Calculated properties

[r2SCAN+D3(BJ)] Hf3TiS3Se5 (Pm), sheet, 2 layers: mean NN distance = 2.551 Å, thickness excluding van der Waals radii = 9.373 Å, mean spacing of neighbouring layers = 6.085 Å
[LDA] Ga5AlSb6 (Pmm2), Ga-site Sn (SnGa) (site 2 of 3), 1 in 10: calculated occupied-unoccupied gap = 0.000 eV
[HSE06] HgZn4Se2Te3(11-20) surface (R3m), 8.5 Å film: mean NN distance = 2.545 Å, film thickness (nucleus to nucleus) = 7.704 Å, minimum atomic pair distance r_min = 2.405 Å
[r2SCAN] Ta3B2 (P4/mbm), Zr substituting for Ta (12-fold site), 1 in 24 (remark: doubtful: the average over energy may be far from the value at the Fermi level itself, and can even change the other way): density of electronic states g(E) within roughly 0.4 eV on either side of the Fermi level = 0.291 states/eV per atom